{"compound": "Al₂GaIn₃P₃Sb₃", "space_group": "Pmm2", "method": "GGA-PBEsol", "polycrystalline P-wave velocity [km s⁻¹]": 4.534, "polycrystalline transverse sound velocity [km s⁻¹]": 2.500, "θ_D^el [K]": 277.1}
{"compound": "CaPt₂(10-10)", "space_group": "P6₃/mmc", "system": "4.6 Å thin film", "method": "r2SCAN+SOC", "workfunction [eV]": 3.28}
{"compound": "Hf2Co12Si7", "space_group": "P-6", "system": "neutral Co vacancy (11-fold site), 42-atom cell", "method": "GGA-PBEsol", "M_tot per cell [μB]": 0.999, "maximum spin magnetic moment on a single atom [μB]": 0.152}
{"compound": "AlLa₅Mg₄(110)", "space_group": "P4/mmm", "system": "5.5 Å thin film", "method": "HSE12s", "remark": "doubtful: it includes the strain energy of another functional's geometry", "surface formation energy [J m-2]": 0.87}
{"compound": "Ti5Fe4Ga", "space_group": "P4/mmm", "system": "(101) surface, 8.6 Å film", "method": "HSE", "workfunction [eV]": 3.67}
{"compound": "omega-Ti", "system": "substitutional aluminum atom (14-fold site), substituted fraction x = 1/36", "method": "r²SCAN", "energy of substitution [eV]": -0.92}
{"compound": "HfS₃Te₃Zr₂", "space_group": "P1", "method": "rVV10", "calculated energy band gap [eV]": 0.00}
{"compound": "Ba4SrGaAl5", "space_group": "P-6m2", "system": "neutral Al-on-Ba antisite (14-fold site), 44-atom cell", "method": "r2SCAN+SOC", "average DOS within approximately ±0.4 eV of the Fermi level [states/eV per atom]": 0.584}
{"compound": "CaBiS2Br", "space_group": "C2/m", "method": "r²SCAN", "a [Å]": 13.43, "lattice parameter b [Å]": 4.061, "lattice parameter c [Å]": 10.13}
{"compound": "C₄O₄Pb", "space_group": "I4₁/amd", "method": "rev-vdW-DF2", "calculated widest band gap in the vicinity of the Fermi level [eV]": 3.160, "calculated E_LUMO − E_HOMO [eV]": 3.160}
{"compound": "Ca2AsI", "space_group": "R-3m", "system": "(11-20) surface, 4.3 Å film", "method": "r²SCAN", "E_vac − E_CBM [eV]": 2.20}
{"compound": "Cu₂LaNi(11-20)", "space_group": "R3m", "system": "8.2 Å thin film", "method": "vdW-DF3-opt1", "calculated energy band gap [eV]": 0.00}